DFT results

| formula | space group | method | result |
|---|---|---|---|
| Ga5Mo | R-3c | r2SCAN meta-GGA | interband imaginary permittivity ε″ at 3 eV 30; interband imaginary permittivity ε″ at 5 eV 14 |
| UK2Sb2Se6 | C2/m | r2SCAN+rVV10 | hole effective mass along the b axis 1.0 m₀; a-axis hole effective mass 3.0 m₀ |
| MgBiCsSe3 | P2_1/m | r2SCAN + spin-orbit coupling | magnitude of the valence-band spin splitting 0.00 meV; spin-splitting parameter α of the valence band 0.00 eV Å; conduction-band spin splitting Δc 0.00 meV; conduction-band spin-splitting coefficient α 0.00 eV Å |
| SnK8P4 | Fd-3m | r2SCAN+rVV10 | nearest-neighbour Sn–P distance 2.61 Å; nearest-neighbour K–Sn distance 3.26 Å; nearest-neighbour K–P distance 3.38 Å |
| Bi3SeBr7 | P3m1 | r2SCAN+rVV10 | mean Bi Bader volume 22.6 Å3; mean Se Bader volume 35.2 Å3; mean Br Bader volume 38.3 Å3 |
| In2Au6Ag | P4_2/mnm | r2SCAN meta-GGA | C11 153 GPa; C12 106 GPa; C13 120 GPa; C33 141 GPa; C44 31.8 GPa; C66 15.5 GPa |
| SnGe3Te4 | Pmn21 | r2SCAN+rVV10 | hole effective mass along the b axis 0.18 m₀; a-axis hole effective mass 0.21 m₀; hole effective mass along c 0.35 m₀ |
| Pd6FeSc | Fm-3m | r2SCAN meta-GGA | CIE 1976 lightness 82; a* (CIELAB colour) -2; CIELAB yellow-blue coordinate b* 0.00; C* 2 |
| CoPa6Cl15 | Im-3m | r2SCAN+U+rVV10 | magnetic moment at the Co site -0.19 Bohr magnetons |
| MgCrP2O7 | P-1 | HSE06 hybrid DFT | largest unsigned sphere-projected magnetic moment among chromium sites 3.12 Bohr magnetons |
| Sn4AgRh3Sr2 | P-4m2 | r2SCAN meta-GGA | real part of the relative permittivity at 633 nm -6.6; imaginary part of the dielectric function at 633 nm 11 |
| C18H14N4 | P-1 | r2SCAN+rVV10 | rigidity modulus 6.3 GPa; Young's modulus E 16.6 GPa; Poisson's ratio (μ) 0.31; density 1.39 g/cm³; bulk modulus B 11.8 GPa; universal anisotropy 3.7 |
| OsCuSrO5 | C2/c | r2SCAN meta-GGA | V/N 13.1 Å3/atom |
| AuAgRh2Mg4 | R-3m | r2SCAN meta-GGA | V/N 15.9 Å3/atom |
| V4Rh5Pt4 | I4/m | r2SCAN meta-GGA | V/N 14.0 Å3/atom |
| Pt2LaSi | Cmcm | r2SCAN meta-GGA | interband imaginary permittivity ε″ at 0.5 eV 59; interband imaginary permittivity ε″ at 0.75 eV 35; interband imaginary permittivity ε″ at 1 eV 22; interband imaginary permittivity ε″ at 1.25 eV 17; interband imaginary permittivity ε″ at 1.5 eV 12; interband imaginary permittivity ε″ at 2 eV 13 |
| orthorhombic calcium silicon nitride | - | r2SCAN meta-GGA | bulk modulus 146 GPa |
| SnCu4Sr2Ge3 | P-4m2 | r2SCAN meta-GGA | nearest-neighbour Cu–Ge distance 2.46 Å; nearest-neighbour Cu–Sn distance 2.62 Å; nearest-neighbour Sr–Cu distance 3.27 Å |
| TlGeVTe3 | P21/m | r2SCAN+rVV10 | Tl 6s partial density of states at the Fermi level per eV per Tl atom 0.003; Tl 6p partial density of states at the Fermi level per eV per Tl atom 0.037; Ge 4s partial density of states at the Fermi level per eV per Ge atom 0.008; Ge 4p partial density of states at the Fermi level per eV per Ge atom 0.013; V 3d partial density of states at the Fermi level per eV per V atom 0.45; Te 5s partial density of states at the Fermi level per eV per Te atom 0.002 |
| AlIrCa | Pbcm | r2SCAN meta-GGA | electric field gradient Vzz at Ca -3.31 ×10²¹ V/m²; Ca-site field-gradient asymmetry parameter 0.75; abs(CQ) for Ca 3.27 MHz; highest NQR transition frequency for Ca 0.658 MHz; electric field gradient Vzz at Al -2.97 ×10²¹ V/m²; Al-site field-gradient asymmetry parameter 0.75 |
| Ni2ZrP2 | P-3m1 | r2SCAN meta-GGA | bulk resistivity times mean free path along the axis where the product is largest 15.1 ×10⁻¹⁶ Ω m² |
| PtRuMnHf | F-43m | r2SCAN meta-GGA | number of 5d electrons per hafnium atom in filled states 3.0; centroid of the occupied Hf 5d PDOS (EF = 0) -3.52 eV; number of 3d electrons per manganese atom in filled states 5.4; centroid of the occupied Mn 3d PDOS (EF = 0) -3.30 eV; number of 4d electrons per ruthenium atom in filled states 7.6; centroid of the occupied Ru 4d PDOS (EF = 0) -2.50 eV |
| FrPrSe4 | P4/nbm | r2SCAN+rVV10 | V/N 31.5 Å3/atom |
| Sn2SrI6 | C2/m | r2SCAN+rVV10 | hole mass 8° off the a-axis 1.2 m₀; hole effective mass at 8° from the normal to the ab plane 2.0 m₀; hole effective mass along the b axis 2.0 m₀ |